Computed values

TaWS4, sheet; PBEsol; density of states within about 0.4 eV of the Fermi level: 0.406 states/eV per atom
Mn2Fe2Co10NiPd [I4/mmm]; PBEsol; density of states within about 0.4 eV of the Fermi level: 1.367 states/eV per atom; spin polarisation near the Fermi level: -4.97 %; largest spin moment on one atom: 2.695 μB; energy of mixing from MnFeCo5Ni and MnFeCo5Pd in the P4/mmm structure: 5.494 meV/atom
intermetallic Nb3Ga2 [P4/mbm]; revTPSS; density of states within about 0.4 eV of the Fermi level: 0.422 states/eV per atom
WMo3N4 [P-3m1]; PBE; density of states within about 0.4 eV of the Fermi level: 0.386 states/eV per atom
intermetallic V2FePd [P4/mmm], neutral Fe vacancy, 32-atom simulation cell; PW91; density of states within about 0.4 eV of the Fermi level: 1.194 states/eV per atom
WC-type niobium mononitride, Bi replacing Nb, 5.56% Bi-doped; PBEsol; density of states within about 0.4 eV of the Fermi level: 0.130 states/eV per atom
hafnium germanide (Hf3Ge2) [P4/mbm]; vdW-DF-C09; density of states within about 0.4 eV of the Fermi level: 0.637 states/eV per atom
ordered VMo4Ge1.5Si1.5 [C2]; LDA; density of states within about 0.4 eV of the Fermi level: 0.644 states/eV per atom